Simulation summary

Zr2PdH2 (I4/mmm), (100) surface, 7.9 Å film by r²SCAN+D3(BJ)-ATM → DOS within ~0.2 eV of EF 0.753 states/eV per atom
LiMgH3 (R-3), cadmium replacing lithium, 1 of 8 replaced by hybrid DFT (HSE06) (remark: doubtful: it includes the strain energy of another functional's geometry) → substitution energy E_sub 3.4 eV
Y2PtAl (P4/mmm) by DFT (LDA) → DOS within ~0.2 eV of EF 0.417 states/eV per atom, mean Fermi speed 4.749 10⁵ m/s
La7YCo3 (P3), neutral O interstitial, 33-atom cell by DFT-PBEsol → DOS within ~0.4 eV of EF 1.103 states/eV per atom
Ca3Mg3In2Ga, (10-10)-oriented slab, around 14 Å in thickness, indices relative to the ordered structure's axes, outermost Ca exchanged for Ba by DFT-PBEsol (remark: doubtful) → DOS within ~0.2 eV of EF 0.641 states/eV per atom
tetragonal perovskite monostrontium ruthenate (I4/mcm), aluminum replacing ruthenium, 12.5% Al doping by DFT (LDA) → DOS within ~0.4 eV of EF 0.594 states/eV per atom, spin polarization around the Fermi energy -0.91 %, net spin magnetic moment per cell 9.819 μ_B, maximum local spin moment 0.816 μ_B
zinc-blende InAs (F-43m), Pt substituting for In, 1 in 16 by TPSSh (remark: doubtful: a hybrid seldom loses a moment, so this one has probably kept a false state from its start) → calculated electronic gap between occupied and empty levels 0.000 eV, net spin magnetic moment per cell 0.002 μ_B, maximum local spin moment 0.002 μ_B
BaTa6O16 (Amm2), ruthenium replacing tantalum (site 4 of 4), 16.7% Ru doping by DFT (r2SCAN) → length of lattice vector a 3.862 angstrom, length of lattice vector b 10.22 angstrom, c 15.08 angstrom, doped-site bond distance d_avg, averaged over the 6 nearest neighbours 1.958 angstrom, ΔV_atom/V_atom -1.408 %
In3GaAl8As12 (Cm) by DFT-PBEsol → atomic volume 24 A^3/atom
TaRuCo (P63/mmc), neutral cobalt vacancy defect, 36-atom simulation cell by DFT (r2SCAN) → average nearest-neighbor outward relaxation at the defect site -0.003 angstrom, maximum host-atom displacement Δr_max 0.139 angstrom
RuIr6Ga (P4/mmm), neutral ruthenium vacancy defect, 32-atom simulation cell by DFT (r2SCAN) → average nearest-neighbor outward relaxation at the defect site -0.020 angstrom, maximum host-atom displacement Δr_max 0.048 angstrom
SrVO3 (P21/m) by HSEsol → maximum local spin moment 0.801 μ_B